When Ni₂PtCo (P4/mmm, no. 123) is calculated with SOGGA, the softest optical mode frequency at q = 0 (negative if unstable) is 152.6 cm^-1.

When aluminium orthovanadate (F-43m, no. 216) is calculated with HSE, the softest optical mode frequency at q = 0 (negative if unstable) is 24.57 cm^-1.

We ran r²SCAN on Ti₂AlCu (P4/mmm, no. 123) (remark: doubtful: a missing or small moment may come from starting with too little spin, or none) and found that its softest optical mode frequency at q = 0 (negative if unstable) is 163.3 cm^-1.

When TaNb₂W₂Mo (Cmmm, no. 65) is calculated with HSE, the softest optical mode frequency at q = 0 (negative if unstable) is 63.16 cm^-1.